Computed values

When AlN (wurtzite), La content 8.33% of cation sites ((0001) film, equibiaxial strain -1%, one SQS realization, cell contents Al44La4N48) is calculated with DFT (LDA) (remark: the same calculation in r2SCAN+rVV10 missed its lab check), the optical permittivity perpendicular to c is 5.01 and the optical permittivity along c is 5.20.
When (Ga, F) co-substituted perovskite SrTiO3 (1 Ga on Ti sites and 1 F on O sites per 8 formula units) (cell relaxed to zero stress, most favorable configuration found, in space group Pm, pseudocubic coordinate system with a ≤ b ≤ c) is calculated with PBEsol on r2SCAN+rVV10 geometries (remark: not checked against measurements; its symmetry isn't settled), the mean Born effective charge of F along a is -1.39 e, the mean Born effective charge of F along b is -1.41 e and the mean Born effective charge of F along c is -2.36 e.
We ran transition-state theory on ωB97M(2)//PBE0-D3(BJ) on the gas-phase reaction SnMe4 + HF → SnMe3F + CH4 (remark: not checked against measurements; the barrier from the reactants' complex may be much higher) and found that its log10 of the rate per molecule in s⁻¹ under 100 Pa of the co-reactant (200 °C) is -6.8, its log10 of the rate per molecule in s⁻¹ under 100 Pa of the co-reactant (300 °C) is -5.0 and its log10 of the rate per molecule in s⁻¹ under 100 Pa of the co-reactant (400 °C) is -3.7.
We ran rev-vdW-DF2 on the band of the antisymmetric C-H stretch of CH3 bonded to Ru and Si (2 modes per cell) at the reacting site before the step Cl* + SiMe3* → SiMe3Cl (earlier: SiMe3Cl dissociates at its bond to Cl) on bare Ru(0001) (1.0 nm² cell) and found that its mean length of the stretching bonds is 1.103 Å.
We ran r2SCAN+rVV10 on the reaction Mo(NtBu)2(NMe2)2 → Mo(NtBu)2(NMe2)* + NMe2* (Mo(NtBu)2(NMe2)2 = bis(tert-butylimido)bis(dimethylamido)molybdenum) on amorphous MoO3 with 4.1 OH per nm² (a model of molybdenum's native oxide) (1.46 nm² cell) (remark: this method missed its lab check on barriers; an electron probably moves on adsorption; from a constrained structure, not a true saddle; one patch of a glass that a learned potential made; the adsorbed molecule is an ion) and found that its activation barrier (from the adsorbed state) is 0.82 eV.
We ran DFT-PBEsol on P42/nmc Hf0.5Zr0.5O2 containing 6.25 cation% Y, compensating O vacancies on 1.56% and further uncompensated O vacancies on 3.12% of the O sites (zero stress, one Hf15Zr15Y2O61 special quasirandom structure (SQS)) (remark: the same calculation in r2SCAN+rVV10 missed its lab check) and found that its mean static permittivity (at fixed strain) is 41.9, its lowest principal static permittivity (at fixed strain) is 23.0, its middle principal static permittivity (at fixed strain) is 50.6 and its highest principal static permittivity (at fixed strain) is 52.0.
When the bond scission of adsorbed BHCl2 that gives BCl2* and H* on iridium (111) is calculated with optB88-vdW//rev-vdW-DF2 (remark: not checked against measurements), the reaction energy (each species adsorbed separately) is -0.62 eV.
We ran rev-vdW-DF2 on CH* on Ni(111) (slab cell with a surface area of 0.85 nm²) and found that its work function (18.9 per nm²) is 2.94 eV and its mean Bader charge per adsorbate (18.9 per nm²) is -0.29 e.
When Fe at the Si position (FeSi) in sinoite (Si2N2O) (charge -2, spin 2, about C1 symmetry, nucleus: Fe with 1 O at 1.88 Å and 3 N at 1.98 Å, part of the defect and with the most spin) is calculated with DFT-HSE06 (remark: transition-metal guests' couplings missed their lab check; the orbital term is left out, and may be large), the principal ⁵⁷Fe hyperfine value (smallest in size) is -5.43 MHz, the principal ⁵⁷Fe hyperfine value (middle in size) is -18.1 MHz, the principal ⁵⁷Fe hyperfine value (largest in size) is -25.2 MHz and the core-polarization part of the isotropic ⁵⁷Fe hyperfine coupling is -29.5 MHz.
We ran r2SCAN+rVV10//rev-vdW-DF2 on SiF2N(CH3)2(a) → SiFN(CH3)2(a) + F(a) on the Si-terminated (110) face of Mo3Si (remark: the same calculation in rev-vdW-DF2 missed its lab check) and found that its activation barrier from the adsorbed reactant is 0.84 eV.
When the reaction Rh(MeCp)(chd)(g) → Rh(s) + 33/4 C(s) + 15/4 CH4(g) (chd: 1,3-cyclohexadiene) is calculated with RPBE//rev-vdW-DF2 (remark: this method missed its lab check, putting depositions too far uphill), the electronic reaction energy is -4.02 eV, the reaction free energy with each gas at 1 bar (200 °C) is -5.77 eV, the reaction free energy with each gas at 1 bar (300 °C) is -6.10 eV and the reaction free energy with each gas at 1 bar (400 °C) is -6.41 eV.
We ran DFT-r2SCAN on interstitial H in amorphous In-Ga oxide (In:Ga = 2:1) (charge -1, as a hydroxyl whose O is bonded to Ga at 1.94 Å, In at 2.26 Å, In at 2.50 Å, with the next O 1.9 Å from H) (remark: a learned potential made the glass; this method's wavenumbers just missed their lab check) and found that its harmonic O-H stretch wavenumber is 3374 cm-1, its O-H bond length is 0.983 Å and its Bader charge of H is 0.61 e.
We ran r2SCAN+rVV10//rev-vdW-DF2 on an adlayer of atomic O on Si-terminated IrSi(011) (axes b < a < c) (1.57 nm² cell) (remark: not checked against measurements; lies above a mixture of thinner and denser layers in rev-vdW-DF2) and found that its mean formation energy per adsorbate (2.5 per nm², against O2(g)) is -2.40 eV.
We ran transition-state theory on rev-vdW-DF2//r2SCAN+rVV10 on the reaction Hf(OtBu)4 → C16H35HfO4* + H* (by C-H scission; Hf(OtBu)4 = tetrakis(tert-butoxo)hafnium) at a full inhibitor layer of bis(dimethylamino)dimethylsilane (bound by SiMe2(NMe2)2 → SiC4H12N* + C2H6N*; 1.3 per nm²), less one molecule per cell, on clean (110) surface of tungsten (at a gas pressure of 10 Pa, in a 1.48 nm² simulation cell) (remark: not checked against measurements; with estimated vibrations) and found that its log10 of the reverse rate constant in s⁻¹ (250 °C) is 2.0 and its log10 of the reaction probability per collision (250 °C) is -10.2.
When an O atom (bonded to 3 Ga; 3.59 Å from the defect) at interstitial H (charge +1; as a hydroxyl; nearest metals Zn at 2.2 Å, In at 2.6 Å, Ga at 2.7 Å, In at 2.8 Å and Ga at 2.9 Å) in InGaZnO4 in the amorphous state is calculated with DFT-r2SCAN (remark: such values missed their lab check; a learned potential made the glass), the quadrupole coupling C_Q of ¹⁷O is 5.91 MHz and the field-gradient asymmetry η is 0.13.
We ran DFT-r2SCAN on bismuth interstitial in hydrogenated SiCN glass, 39 at.% hydrogen (ensemble mean over amorphous models, lowest-energy site in each) (remark: not checked against measurements; the glass is a bond-switching model) and found that its transition level above valence band (+2/+1) is 0.16 eV, its transition level above valence band (+1/0) is 1.00 eV and its transition level above valence band (0/-1) is 2.30 eV.
When Ta(110) with one Ta atom 4.6 Å below the surface replaced by Mn is calculated with r2SCAN+rVV10 on rescaled rev-vdW-DF2 geometries (remark: the same calculation in rev-vdW-DF2 missed its lab check on pure metals; a lower magnetic state may have been missed), the substitution energy (Mn taken from a free Mn atom, Ta returned to solid Ta) is -3.11 eV.
When Ni at the Ga position (NiGa) in α-GaN (charge -1, spin 1, about C1 symmetry, nucleus: Ga with 4 N at 1.90 to 1.96 Å, 3.21 Å from the atom with the most spin) is calculated with r2SCAN on HSE06 geometries, the quadrupole coupling eQVzz/h of ⁶⁹Ga is -13.7 MHz and the net spin on the atom (in its Voronoi cell) is -0.001 electrons.
We ran r2SCAN on HSE06 geometries on Mg on Si's site next to interstitial H in 4H-SiC (P63mc) (4H polytype, charge 0, spin 1/2, on the quasi-cubic site of Si, about C1 symmetry, nucleus: C with 3 Si at 1.82 to 1.84 Å and 1 Mg at 2.06 Å, 3.5 Å from the atom with the most spin) (remark: in a test radical the isotropic part was over 25% off the all-electron value) and found that its isotropic ¹³C hyperfine coupling a is 17.2 MHz and its axial ¹³C hyperfine coupling b (A∥ = a + 2b) is 13.0 MHz.
When C (Fd-3m) (in biaxial tension in (111), equal strains in the plane, free along its normal) is calculated with DFT-r2SCAN, the volume change (at 24% biaxial strain) is 51.4 % and the volume change (at 26% biaxial strain) is 56.2 %.
When oxygen interstitial (O_i) in a-In-Ga-Zn-O with In:Ga:Zn = 1:1:2 (site hosting a peroxide anion at net defect charge 0, cation–O distances 2.01 Å (Zn) and 2.17 Å (In) for one atom, 1.97 Å (Zn) and 2.29 Å (In) for the other) is calculated with HSE06 (relaxed in HSE06) (remark: a learned potential made the glass; not checked against measurements, and a related check on crystals missed; one site in one model; includes a lasting rearrangement of the glass), the effective correlation energy U is -0.59 eV.
When the band of the Hf-O stretch of OH bonded to Hf (3 modes per cell) on hydroxylated m-HfO2(-111) with 2.3 terminal OH, 2.3 bridging OH and 2.3 adsorbed H2O per nm² (1.3 nm² per periodic cell) is calculated with r2SCAN+rVV10 (remark: such values missed their lab check in r2SCAN+rVV10; less sure, as it couples to atoms that were held), the harmonic wavenumber of the band's lowest mode is 481 cm-1 and the harmonic wavenumber of the band's highest mode is 488 cm-1.
When the antipolar Pbca phase of HfO2 with 3.12% of anion sites occupied by N and 1.56% of O sites left vacant for charge compensation (variable-cell relaxation to zero stress, Hf32O61N2 supercell) is calculated with DFT-PBEsol (remark: not checked against measurements), the shortest edge of the pseudocubic cell is 4.996 Å, the middle edge of the pseudocubic cell is 5.065 Å and the longest edge of the pseudocubic cell is 5.215 Å.
When the Σ61 (954)[-111] symmetric tilt grain boundary in fcc Cu is calculated with DFT-PBEsol (remark: not checked against measurements; a lower structure may exist), the work of separation is 2.92 J/m².
When gaseous CrO2F2 (from the crystal with space group P21/c, 4 formula units per primitive cell) is calculated with rev-vdW-DF2 (remark: the crystal's bond lengths may be wrong, to judge by measurements), the dipole moment is 0.20 D and the lowest harmonic wavenumber is 217 cm-1.
We ran r2SCAN on r2SCAN+rVV10 geometries on a C atom (in C8H21N2Si; bonded to 3 H and C; one of 4 alike) of reacted SiH2(NEt2)2 (split into C8H21N2Si (on Co and Si) and H (on Co)) on clean CoSi2(111) surface with Si–Co–Si trilayer termination (surface concentration Γ = 0.91 nm⁻²) (remark: other products may be lower; the hole is probably overscreened in this small cell) and found that its Bader charge of C (with the core hole, counting its charge) is -1.12 e and its adsorbate's gain of Bader electrons with the core hole (which overstates the charge transfer) is 0.42.
When the reaction [C4H7O2]* + HfCp(NMe2)3 → NMe2* + [C4H7O2]Hf(C5H5)(NMe2)2 (HfCp(NMe2)3 = (cyclopentadienyl)tris(dimethylamido)hafnium) at a full inhibitor layer of butanoic acid (bound by nPrCOOH + OH* → C4H7O2* + H2O; 3.4 per nm²), less one molecule per cell, on a-SiO2 slab with 4.1 surface OH per nm² (at a gas pressure of 10 Pa, in a 1.45 nm² simulation cell) is calculated with transition-state theory on ωB97M-V//r2SCAN+rVV10 (remark: not checked against measurements; a higher saddle may lie on the way; an unconfirmed saddle; one patch of a glass that a learned potential made; the by-product is still bonded; the separated products may be too high; the slab has a lower form; with estimated vibrations), the log10 of the net rate per site in s⁻¹, ignoring competing reactions (150 °C) is -10.5, the log10 of the net rate per site in s⁻¹, ignoring competing reactions (250 °C) is -9.4 and the log10 of the net rate per site in s⁻¹, ignoring competing reactions (350 °C) is -8.7.
We ran scalar-relativistic r2SCAN on a free pair of neutral hydrogen and chromium atoms (lowest-energy spin-unrestricted solution found) and found that its expectation value of S² (0.05 Å apart) is 8.78, its expectation value of S² (0.07 Å apart) is 8.78, its expectation value of S² (0.1 Å apart) is 8.77, its expectation value of S² (0.125 Å apart) is 8.76, its expectation value of S² (0.15 Å apart) is 8.75 and its expectation value of S² (0.2 Å apart) is 8.75.
When an extra La atom in amorphous ZrO2 (charge +3, mean over cells) is calculated with DD-PBE0 on r2SCAN geometries (remark: not checked against measurements; a learned potential made the glass; a lower path may be missing; a saddle is unconfirmed), the barrier to migrate 10 Å from its lowest site is 6.86 eV.
When rutile TiO2 ((001) film at -2% biaxial strain, space group P42/mnm, the ideal rutile cell's axes a ≤ b) is calculated with DFT (LDA) (remark: the same calculation in PBEsol on the r2SCAN+rVV10 structure missed its lab check), the optical permittivity along a is 7.64, the optical permittivity along b is 7.64 and the optical permittivity along c is 8.73.
We ran DFT-r2SCAN on tetragonal LaPd2Al2 (P4/nmm, tetragonal) (r²SCAN geometry) and found that its ballistic conductance per area (across the (001) plane) is 0.286 ×10¹⁵ S/m², its ballistic conductance per area (across the (100) plane) is 0.709 ×10¹⁵ S/m², its ballistic conductance per area (across the (110) plane) is 0.678 ×10¹⁵ S/m², its ballistic conductance per area (across the (101) plane) is 0.664 ×10¹⁵ S/m² and its ballistic conductance per area (across the (111) plane) is 0.654 ×10¹⁵ S/m².
We ran r2SCAN-D4//ωB97X-D3(BJ) on the gas-phase dissociative electron attachment e⁻ + AlCl2(StBu) → AlCl2 + StBu⁻ (remark: not checked against measurements) and found that its thermochemical threshold energy at 0 K is 1.73 eV.